DFT results

glassy As2Se3, reaction As-As + HF → As-F + H-As of one molecule with one As-As bond, at one 2.55 Å bond picked for a low transition state, with the attacked As bonded to 2 Se and 1 As, and the leaving As to 2 Se and 1 As at angles of 101° and 103° to the bond, with the molecule beside it, before it reacts by r2SCAN+rVV10 (remark: a learned potential made the glass) => QTAIM charge of the attacked As center 0.37 e, AIM charge on the departing arsenic atom 0.38 e, Bader charge of the molecule-derived F -0.80 e, partial charge (Bader) on the transferred H 0.71 e